Q: What does transition-state theory on optB88-vdW//r²SCAN+rVV10 give for bis(N,N'-diisopropylacetamidinato)manganese adsorbed on amorphous SiO2 with 4.1 OH per nm² (1.45 nm² cell, gas at 10 Pa) (remark: not checked against measurements; one patch of a glass that a learned potential made; the slab has a lower form)?
A: The log10 of the equilibrium fractional coverage by the intact molecule at 250 °C, ignoring reactions is 0.0.

Q: What does transition-state theory on r²SCAN+rVV10 give for tetrakis(dimethylamido)zirconium adsorbed on a full inhibitor layer of acetylacetone (enol) (bound by Hacac + OH* → C5H7O2* + H2O; 3.0 per nm²) on hydroxylated (-111) surface of monoclinic ZrO2, with 4.5 bridging OH groups per nm² (surface cell area 1.33 nm²) (remark: not checked against measurements; with estimated vibrations)?
A: The log10 k_des (k_des in s⁻¹) for desorption of the intact molecule at 150 °C is 12.4.

Q: What does transition-state theory on HSE06-D3(BJ)//r²SCAN+rVV10 give for the reaction O-[C6H11]* + HfCl4 → O-HfCl3* + [C6H11]Cl at a full inhibitor layer of 3-hexyne (bound by hexyne + H* → C6H11*; 2.7 per nm²), less one molecule per cell, on a-WO3 with 4.1 OH/nm² (W native oxide model) (cell footprint 1.46 nm², gas pressure set to 10 Pa) (remark: not checked against measurements; from a constrained structure, not a true saddle; its electronic state is in doubt; one patch of a glass that a learned potential made; other bonds change too; with estimated vibrations)?
A: The log10 of the site-normalised net rate (s⁻¹) at 150 °C, parallel reactions not considered is -19.3, the log10 of the site-normalised net rate (s⁻¹) at 250 °C, parallel reactions not considered is -15.4 and the log10 of the site-normalised net rate (s⁻¹) at 350 °C, parallel reactions not considered is -12.8.

Task: estimate the transition-state theory on r²SCAN+rVV10 result for the reaction Hf(NEtMe)4 → C12H31HfN4* + H* (by C-H scission; Hf(NEtMe)4 = tetrakis(ethylmethylamido)hafnium) on disordered RuO2 layer on Ru(0001), with 3.8 OH per nm² (a model of ruthenium's native oxide) (cell footprint 1.57 nm², gas pressure set to 10 Pa) (remark: this method missed its lab check on sticking probabilities; a lower, reacted state exists; a structure isn't fully relaxed; includes a change of the surface's moments; includes a rearrangement of the surface; one patch of a glass that a learned potential made; the product can fall back, so it assumes a further step that takes 1 s).
Answer: log10 of the site-normalised net rate (s⁻¹) at 150 °C, parallel reactions not considered 0.2, log10 of the site-normalised net rate (s⁻¹) at 250 °C, parallel reactions not considered 0.2, log10 of the site-normalised net rate (s⁻¹) at 350 °C, parallel reactions not considered 0.1 and log10 of the site-normalised net rate (s⁻¹) at 450 °C, parallel reactions not considered 0.1

Task: estimate the transition-state theory on rev-vdW-DF2//r²SCAN+rVV10 result for (1-ethyl-1,4-cyclohexadiene)(ethylbenzene)ruthenium adsorbed on a full inhibitor layer of aniline (bound by aniline → C6H6N* + ½ H2; 5.4 per nm²) on pristine Cu(111) (cell footprint 1.48 nm², gas pressure set to 10 Pa) (remark: not checked against measurements; with estimated vibrations).
Answer: log10 of the equilibrium fractional coverage by the intact molecule at 250 °C, ignoring reactions -10.0

Task: estimate the rev-vdW-DF2//r²SCAN+rVV10 result for the reaction O-H* + HfCl4 → O-HfCl3* + HCl at a full inhibitor layer of pyridine (bound by pyridine → C5H4N* + H*; 2.0 per nm²), less one molecule per cell, on amorphous MoO3, OH coverage 4.1 nm⁻² (native MoOx model) (surface cell area 1.46 nm²) (remark: not checked against measurements; a structure isn't fully relaxed; one patch of a glass that a learned potential made).
Answer: E(adsorbed products) − E(separated reactants) -1.34 eV

Q: What does transition-state theory on rev-vdW-DF2//r²SCAN+rVV10 give for the reaction Si(OH)(OtBu)3 → Si(OtBu)3* + OH* (Si(OH)(OtBu)3 = tris(tert-butoxy)(hydroxy)silane) at a full inhibitor layer of (dimethylamino)trimethylsilane (bound by SiMe3(NMe2) → SiC5H14N* + ½ H2; 2.0 per nm²), less one molecule per cell, on bare W(110) (1.48 nm² cell, gas at 10 Pa) (remark: not checked against measurements; with estimated vibrations)?
A: The Arrhenius activation energy of the reaction from the adsorbed state at 250 °C is 1.32 eV, the log10 k_fwd (k_fwd in s⁻¹, adsorbed reactant) at 250 °C is -1.2, the base-10 logarithm of the reverse rate coefficient in s⁻¹ at 250 °C is 2.3 and the log10 of the forward rate per site in s⁻¹ at 250 °C, ignoring the reverse reaction is -5.8.

Task: estimate the transition-state theory on optB88-vdW//r²SCAN+rVV10 result for the reaction O-H* + MoO2Cl2 → O-MoO2Cl* + HCl at a full inhibitor layer of aniline (bound by aniline + OH* → C6H6N* + H2O; 3.6 per nm²), less one molecule per cell, on model of the native oxide film on cobalt, wurtzite CoO(0001) with bridging OH at a surface density of 5.7 nm⁻² (cell footprint 1.40 nm², gas pressure set to 10 Pa) (remark: not checked against measurements; the reference layer relaxed to a lower form; this method nearly closes the oxide's gap; with estimated vibrations).
Answer: log10 k_fwd (k_fwd in s⁻¹, adsorbed reactant) at 400 °C 3.5

Task: estimate the r²SCAN+rVV10 result for MoOCl4 adsorbed on Si0.5Ge0.5(100)-(2×1):H (1 H per dimer atom) (surface cell area 1.22 nm²) (remark: an electron probably moves on adsorption; one random arrangement of the alloy).
Answer: dipole moment change per cell upon adsorption (positive end outward = positive) -0.84 e Å, zero-point energy (ZPE) contribution to the adsorption energy 0.00 eV and harmonic entropy change of adsorption, ΔS_ads(250 °C, 1 bar) -165 J/(mol K)

Task: estimate the rev-vdW-DF2//r²SCAN+rVV10 result for bis(ethylbenzene)molybdenum adsorbed on distorted cubic TaN(100), bare (surface cell area 1.54 nm²) (remark: not checked against measurements; a structure isn't fully relaxed; its electronic state is in doubt; the adsorbed molecule has a nearly broken bond; the ideal slab's distortion is peculiar to this cell).
Answer: adsorption energy of the intact molecule, negative when bound -1.20 eV

Q: What does transition-state theory on optB88-vdW//r²SCAN+rVV10 give for the reaction C5H9O2* + H2O → tBuCOOH + OH* at a full inhibitor layer of pivalic acid (bound by tBuCOOH + OH* → C5H9O2* + H2O; 3.3 per nm²) on amorphous HfO2 with 6.7 OH per nm² (1.19 nm² cell, gas at 10 Pa) (remark: r2SCAN+rVV10 missed its lab check on layers' densities and losses; a higher saddle may lie on the way; one patch of a glass that a learned potential made)?
A: The base-10 logarithm of the reverse rate coefficient in s⁻¹ at 250 °C is 10.4 and the log10 of the fraction of impinging molecules that react at 250 °C is -7.1.

Task: estimate the HSE06-D3(BJ)//r²SCAN+rVV10 with a CCSD(T) cluster correction result for the reaction Si-H* + MoCl5 → Si-Cl* + MoHCl4 on hydrogen-terminated 4H-SiC(0001) surface with one H bonded to each topmost Si (surface cell area 0.98 nm²) (remark: not checked against measurements; on the hexagonally stacked one of this polytype's two terraces).
Answer: E(adsorbed products) − E(separated reactants) -1.09 eV, ΔE, separated reactants → separated products -0.56 eV and energy of desorption of the volatile product 0.53 eV

Task: estimate the transition-state theory on rev-vdW-DF2//r²SCAN+rVV10 result for the reaction C2H6ClSi* → CH3* + CH3ClSi* at a full inhibitor layer of dichlorodimethylsilane (bound by SiMe2Cl2 → SiC2H6Cl* + Cl*; 1.7 per nm²) on bare (100) face of TiN (surface cell area 1.78 nm²) (remark: r2SCAN+rVV10 missed its lab check on layers' densities and losses; with estimated vibrations).
Answer: Arrhenius activation energy of the forward reaction at 250 °C 1.71 eV, 250 °C rate constant in the forward direction, as log10(k/s⁻¹) -3.3 and log10 of the forward rate per site in s⁻¹ at 250 °C, ignoring the reverse reaction -3.3

Task: estimate the transition-state theory on optB88-vdW//r²SCAN+rVV10 result for the reaction Al(iBu)3 → C12H26Al* + H* (by C-H scission; Al(iBu)3 = triisobutylaluminium) at a full inhibitor layer of butanethiol (bound by BuSH → C4H9S* + ½ H2; 5.7 per nm²), less one molecule per cell, on pristine Ru(0001) (cell footprint 1.57 nm², gas pressure set to 10 Pa) (remark: not checked against measurements; an unconfirmed saddle; with estimated vibrations).
Answer: Arrhenius activation energy of the reaction from the adsorbed state at 250 °C 0.85 eV, log10 k_fwd (k_fwd in s⁻¹, adsorbed reactant) at 250 °C 4.8, base-10 logarithm of the reverse rate coefficient in s⁻¹ at 250 °C 11.5 and log10 of the fraction of impinging molecules that react at 250 °C -4.6

Task: estimate the transition-state theory on r²SCAN+rVV10 result for the reaction Ru(tmm)(CO)3 → C7H5O3Ru* + H* (by C-H scission; Ru(tmm)(CO)3 = tricarbonyl(trimethylenemethane)ruthenium) at a full inhibitor layer of butanal (bound by butanal → C4H7O* + ½ H2; 6.1 per nm²) on pristine Co(0001) (cell footprint 1.47 nm², gas pressure set to 10 Pa) (remark: not checked against measurements; a structure isn't fully relaxed; from a constrained structure, not a true saddle; the final products' energy is unknown; the inhibitors move aside, over an unknown barrier; with estimated vibrations).
Answer: log10 of the site-normalised net rate (s⁻¹) at 150 °C, parallel reactions not considered -57.3, log10 of the site-normalised net rate (s⁻¹) at 250 °C, parallel reactions not considered -46.7 and log10 of the site-normalised net rate (s⁻¹) at 350 °C, parallel reactions not considered -39.4

Task: estimate the transition-state theory on rev-vdW-DF2//r²SCAN+rVV10 result for H2 adsorbed on a full inhibitor layer of trimethylamine (bound by NMe3 → C3H8N* + ½ H2; 3.3 per nm²) on bare Mo(110) (1.54 nm² cell, gas at 10 Pa) (remark: r2SCAN+rVV10 missed its lab check on layers' densities and losses).
Answer: log10 of the equilibrium fractional coverage by the intact molecule at 250 °C, ignoring reactions -7.6

Task: estimate the transition-state theory on r²SCAN+rVV10 result for the reaction Ru(tmm)(CO)3 → C7H5O3Ru* + H* (by C-H scission; Ru(tmm)(CO)3 = tricarbonyl(trimethylenemethane)ruthenium) at a full inhibitor layer of aniline (bound by aniline → C6H6N* + ½ H2; 3.4 per nm²), less one molecule per cell, on bare WC(0001), ending in W (0.88 nm² cell, gas at 10 Pa) (remark: not checked against measurements; the layer has a lower form; with estimated vibrations).
Answer: log10 of the site-normalised net rate (s⁻¹) at 150 °C, parallel reactions not considered 4.2, log10 of the site-normalised net rate (s⁻¹) at 250 °C, parallel reactions not considered 4.2 and log10 of the site-normalised net rate (s⁻¹) at 350 °C, parallel reactions not considered 4.1

Q: What does r²SCAN+rVV10 give for the reaction N-H* + Hf(OtBu)4 → N-Hf(OtBu)3* + tBuOH (Hf(OtBu)4 = tetrakis(tert-butoxo)hafnium) on amorphous Si3N4 surface with 4.3 F atoms and 4.3 NH groups per nm² (surface cell area 1.16 nm²) (remark: this method missed its lab check on barriers; crowded by its periodic images; its edge-sharing tetrahedra may be unusually reactive; one patch of a glass that a learned potential made; the slab has a lower form)?
A: The ETS − EIS, with the adsorbed state as initial state (IS) is 0.67 eV and the transition-state energy relative to the separated reactants is -0.58 eV.

Q: What does transition-state theory on HSE06-D3(BJ)//r²SCAN+rVV10 give for the reaction MoO2Cl2 → MoO2Cl* + Cl* on hydroxylated hexagonal La2O3(0001), with 10.0 OH per nm² (1.20 nm² cell, gas at 10 Pa) (remark: r2SCAN+rVV10 missed its lab check on sticking probabilities; a higher saddle may lie on the way; an unconfirmed saddle; includes a surface proton's move; other bonds change too; the slab has a lower form; the surface has many forms, and lower ones may exist; with estimated vibrations)?
A: The Arrhenius activation energy of the reaction from the adsorbed state at 250 °C is 0.13 eV, the log10 k_fwd (k_fwd in s⁻¹, adsorbed reactant) at 250 °C is 12.2 and the log10 of the forward rate per site in s⁻¹ at 250 °C, ignoring the reverse reaction is 4.2.

Q: What does optB88-vdW//r²SCAN+rVV10 give for the reaction [C6H6N]* + Ru(tmm)(CO)3 → [C6H6N]Ru(tmm)(CO)2* + CO (Ru(tmm)(CO)3 = tricarbonyl(trimethylenemethane)ruthenium) at a full inhibitor layer of aniline (bound by aniline → C6H6N* + H*; 3.6 per nm²), less one molecule per cell, on CoSi2(111) (bare, Si-Co-Si termination) (surface cell area 1.10 nm²) (remark: not checked against measurements; a lower path may exist; from a constrained structure, not a true saddle)?
A: The transition-state energy relative to the separated reactants is 1.37 eV.

Q: What does transition-state theory on rev-vdW-DF2//r²SCAN+rVV10 give for the reaction F* + HfCl4 → Cl* + HfFCl3 on amorphous Al2O3 slab terminated by 7.2 F per nm² (cell footprint 1.11 nm², gas pressure set to 10 Pa) (remark: this method missed its lab check on sticking probabilities; a higher saddle may lie on the way; a lower path may exist; includes a rearrangement of the surface; one patch of a glass that a learned potential made; other bonds change too; the saddle may be that of another motion; the slab has a lower form)?
A: The log10 k_fwd (k_fwd in s⁻¹, adsorbed reactant) at 250 °C is 7.5 and the log10 of the forward rate per site in s⁻¹ at 250 °C, ignoring the reverse reaction is 3.4.

Q: What does transition-state theory on r²SCAN+rVV10 give for tricarbonyl(trimethylenemethane)ruthenium adsorbed on a full inhibitor layer of butanethiol (bound by BuSH + NH2* → C4H9S* + NH3; 3.4 per nm²), less one molecule per cell, on Si(100)-2×1 fully covered by H–Si–Si–NH2 dimers with the same orientation along the row (cell footprint 1.18 nm², gas pressure set to 10 Pa) (remark: not checked against measurements; with estimated vibrations)?
A: The log10 of the equilibrium fractional coverage by the intact molecule at 250 °C, ignoring reactions is -8.7.

Task: estimate the transition-state theory on optB88-vdW//r²SCAN+rVV10 result for the reaction O-H* + Hf(MeCp)2Me(OMe) → O-Hf(MeCp)2(OMe)* + CH4 (Hf(MeCp)2Me(OMe) = methoxo(methyl)bis(methylcyclopentadienyl)hafnium) on amorphous InGaZnO4 with 6.9 OH per nm² (1.16 nm² cell, gas at 10 Pa) (remark: r2SCAN+rVV10 missed its lab check on sticking probabilities; one patch of a glass that a learned potential made; the slab has a lower form).
Answer: log10 of the site-normalised net rate (s⁻¹) at 150 °C, parallel reactions not considered 4.1, log10 of the site-normalised net rate (s⁻¹) at 250 °C, parallel reactions not considered 4.1, log10 of the site-normalised net rate (s⁻¹) at 350 °C, parallel reactions not considered 3.6 and log10 of the site-normalised net rate (s⁻¹) at 450 °C, parallel reactions not considered 2.6

Q: What does optB88-vdW//r²SCAN+rVV10 give for bis(2,4-dimethylpentadienyl)ruthenium adsorbed on pristine Pt(111) (surface cell area 1.07 nm²) (remark: not checked against measurements; its electronic state is in doubt; the adsorbed molecule has a nearly broken bond)?
A: The adsorption energy of the intact molecule, negative when bound is -2.37 eV.